First-principles data

| compound | space group | system | method | carbon-13 contact hyperfine coupling [MHz] | dipolar part of the ¹³C hyperfine interaction, (A∥ − A_iso)/2 [MHz] | local spin population from Voronoi analysis [electrons] |
|---|---|---|---|---|---|---|
| 4H-SiC | P63mc | interstitial Ta, 4H polytype, charge 0, spin 1/2, about C3v symmetry, nucleus: C with 4 Si at 1.86 to 1.88 Å, 3.72 Å from the atom with the most spin, mean of 3 alike | PBEsol on HSE06 geometries | 10.3 | 0.54 | 0.006 |